First-principles data

| Formula | Symmetry | System | Method | Remark | Result |
|---|---|---|---|---|---|
| amorphous In-Ga-Zn oxide (In:Ga:Zn = 2:3:1) | - | O atom (bonded to 1 In and 2 Ga at 1.84 to 2.15 Å) (the higher in coupling of 2 such), defect-free, quenched sample 7 | LAK on r2SCAN geometries | such values missed their lab check; a learned potential made the glass | C_Q (e²qQ/h) of ¹⁷O 4.38 MHz |
| amorphous In-Ga-Zn oxide (In:Ga:Zn = 1:2:1) | - | Zn atom (bonded to 4 O; 3.92 Å from the defect) at an O vacancy (charge 0; the missing O was bonded to 2 In and 1 Ga; nearest metals Zn at 1.5 Å, Ga at 1.8 Å, In at 2.2 Å, In at 2.4 Å and In at 3.7 Å) | HSE06 on r2SCAN geometries | such values missed their lab check; a learned potential made the glass | ⁶⁷Zn quadrupole coupling C_Q (eQV_zz/h) 17.5 MHz |
| monoclinic hafnium oxide | P21/c, #14 | nearest-neighbor V_O–V_O pair, 4-fold Hf-coordinated O site (mean distance 2.20 Å) and 3-fold Hf-coordinated O site (mean distance 2.08 Å), total magnetic moment 0 μB for q = +2 and 1 μB for q = +1, metastable configuration for q = +2 | r2SCAN + one-dimensional multiphonon theory with HSE06 coupling | the pair isn't bound at some charges; from an extrapolated curve; other routes probably dominate; depends on where the coupling is taken; such values missed their lab check badly, and real capture can be far faster | direct NMP electron capture cross section, 300 K, charge state +2 6.9e-17 cm² |
| O vacancy with added H and F near the interface of orthorhombic Hf0.5Zr0.5O2(100) on amorphous SiO2 | - | d = 0.7 Å from interface 1, in the o-Hf0.5Zr0.5O2 region | HISS | one site in one model; shallow levels aren't counted; its depth differs with its charge | stable charge state with the Fermi level at the VBM of orthorhombic Hf0.5Zr0.5O2 2 e; stable charge state with the Fermi level at the CBM of orthorhombic Hf0.5Zr0.5O2 -2 e |